Simulation summary

## Sc3GeSe2 [Immm], +3% uniaxial strain along [100], other dimensions held
HSE12 results
electronic DOS in a window of about ±0.2 eV centered on the Fermi energy: 0.246 states/eV per atom
strain-induced change in total energy: 8.642 meV per atom
σ (uniaxial, tension positive): 4.380 GPa

## SiGe [#69]
r2SCANh results
calculated E_g: 0.59 eV
observed: Si0.5Ge0.5 (alloy, amorphous): optical gap = 1.43 eV (film, hydrogenated a-Si,Ge:H, about 50 at.% Ge, magnetron sputtered, Tauc plot)

## CsK₃AuCl₃ [#221]
BEEF-vdW results
volume: 39.1 A^3/atom

## La₂PSe [#123], on the lattice of La2AsSe
LDA+SOC results
electronic DOS in a window of about ±0.2 eV centered on the Fermi energy: 0.390 states/eV per atom
average electron speed at the Fermi level: 6.546 10⁵ m/s

## CaAl₃ [#225]
PET-OMAD-S (machine-learned potential) results
lowest optical phonon frequency at Γ (imaginary shown as negative): 188.2 cm^-1

## CsBe4P3 [P4/mmm], at 8 GPa
HSE06 results
calculated E_g: 1.17 eV

## WMoS₂Se₂ [#187]
optB88-vdW results
harmonic average of the effective mass of holes over crystal directions: 0.827 m0

## trigonal Se, +3% biaxial strain in the (0001) plane
r2SCAN+rVV10 results
strain-induced change in total energy: 2.378 meV per atom
mean in-plane stress σ_∥ (positive = tensile): 0.546 GPa

## Mg2CdZn3Te6 [P3m1]
mTASK results
electronic DOS in a window of about ±0.4 eV centered on the Fermi energy: 0.233 states/eV per atom

## SrNiAuZn2 [Cmcm]
HSE06 results
volume: 19.9 A^3/atom

## SnZnS₂ [#160], +1.5% biaxial strain in the (0001) plane, other dimensions held
r2SCAN+rVV10 results
calculated min. direct gap: 1.350 eV

## TiTaMo₂ [#216]
BEEF-vdW results
volume: 16.5 A^3/atom